Computed values

Crystal	System	Method	Remark	Result
amorphous SiO2 with 4.1 OH per nm²	reaction [C7H5O2]* + MoO2Cl2 → Cl* + [C7H5O2]MoO2Cl at a full inhibitor layer of benzoic acid (bound by PhCOOH + OH* → C7H5O2* + H2O; 3.4 per nm²), 1.45 nm² cell	rev-vdW-DF2//r2SCAN+rVV10	not checked against measurements; one patch of a glass that a learned potential made; the by-product is still bonded; the slab has a lower form	energy of reaction for forming the intermediate from isolated reactants (by-product not yet released) 0.77 eV
TiN(100) (clean surface)	reaction [C6H6N]* + Mo(MeCp)(CO)2(NO) → [C6H6N]Mo(MeCp)(CO)(NO)* + CO (Mo(MeCp)(CO)2(NO) = dicarbonyl(methylcyclopentadienyl)(nitrosyl)molybdenum) at a full inhibitor layer of aniline (bound by aniline → C6H6N* + ½ H2; 4.5 per nm²), less one molecule per cell,, 1.78 nm² cell	optB88-vdW//r2SCAN+rVV10	not checked against measurements	reaction energy with the products still adsorbed, referenced to the separated reactants 0.65 eV; reaction energy from the separated reactants to the separated products 0.81 eV
bare Cu(111) slab	reaction Si(OH)(OtBu)3 → C12H27O4Si* + H* (by C-H scission; Si(OH)(OtBu)3 = tris(tert-butoxy)(hydroxy)silane), 1.48 nm² cell	RPBE//r2SCAN+rVV10	not checked against measurements	ΔE, separated reactants → adsorbed products, annealed surface 2.25 eV
amorphous HfO2 with 6.7×10¹⁴ OH/cm²	reaction O-H* + ZrCp(NMe2)3 → O-Zr(C5H5)(NMe2)2* + HNMe2 (ZrCp(NMe2)3 = (cyclopentadienyl)tris(dimethylamido)zirconium) at a full inhibitor layer of aniline (bound by aniline + OH* → C6H6N* + H2O; 4.2 per nm²), 1.19 nm² cell	optB88-vdW//r2SCAN+rVV10	not checked against measurements; a surface atom is drawn up, over an unknown barrier; one patch of a glass that a learned potential made	reaction energy with the products still adsorbed, referenced to the separated reactants 0.76 eV; reaction energy from the separated reactants to the separated products 0.45 eV